CGeSi (C2/m) | PBEsol | D(E) averaged from about 0.2 eV below to about 0.2 eV above E<sub>F</sub> 0.089 states/eV per atom
VSTe (R-3m) | rVV10 | average volume per atom 22.6 Å3/atom
ordered AlSb<sub>0.5</sub>As<sub>0.5</sub> (P4/mmm), under uniaxial strain of +2.4% in the [110] direction | HSE06 | D(E) averaged from about 0.2 eV below to about 0.2 eV above E<sub>F</sub> 0.383 states/eV per atom | average Fermi velocity 7.517 10⁵ m/s | stress along the uniaxial loading direction (positive for tension) 2.991 GPa
SrBaRbO<sub>6</sub>Br (R3m) | r²SCAN | average volume per atom 17.2 Å3/atom